Computed values

formula, symmetry, functional, remark, "E_rel (reference: Pmm2 ordering, 56% unlike pairs) [meV per atom]"
Cu4Ge2S3Se3, #6, LDA, doubtful: it includes the strain energy of another functional's geometry, 126.6